Calculated properties

monoclinic ordered Sn₁.₅Si₁.₅N₄ (C2, #5), under uniaxial strain of +1% in the [001] direction
functional: HSE06
V/N: 12.0 Å^3/atom